{"formula": "[Ce(H₂PO₄)₃(H₂O)₆] in aqueous solution", "case": "tricapped trigonal prismatic, doublet, ligand bound by 3 phosphoryl O, protonated at phosphoryl O ×6; ligand, in any protonation state: phosphate", "xc": "ωB97M-V/SMD//B3LYP-D4 with no outer waters", "IAO partial charge of Ce [e]": 1.40, "mean intrinsic atomic orbital (IAO) charge per H₂PO₄ ligand [e]": -0.75, "mean IAO charge of the aqua ligands [e]": 0.14, "highest IAO charge on any H atom [e]": 0.436, "spin population on Ce": 1.01}
{"formula": "[Ce(C₂O₄)₃(H₂O)₂]3− in water", "case": "distorted dodecahedral, doublet, ligand bound by 6 carboxyl O; ligand, in any protonation state: oxalate", "xc": "ωB97M-V/SMD//B3LYP-D4 with no outer waters", "IAO partial charge of Ce [e]": 1.33, "mean intrinsic atomic orbital charge per oxalate ligand [e]": -1.54, "mean IAO charge of the aqua ligands [e]": 0.14, "highest IAO charge on any H atom [e]": 0.424, "spin population on Ce": 1.01}
{"formula": "aqueous [Ce(C₉H₆NO)(H₂O)₆]²⁺ ion", "case": "square antiprismatic, doublet, ligand bound by 1 phenolic O and 1 ring N; ligand, in any protonation state: 8-hydroxyquinolinate", "xc": "ωB97M-V/SMD//B3LYP-D4 with no outer waters", "IAO partial charge of Ce [e]": 1.47, "intrinsic atomic orbital charge on the 8-hydroxyquinolinate ligand [e]": -0.43, "mean IAO charge of the aqua ligands [e]": 0.16, "highest IAO charge on any H atom [e]": 0.429, "spin population on Ce": 1.01}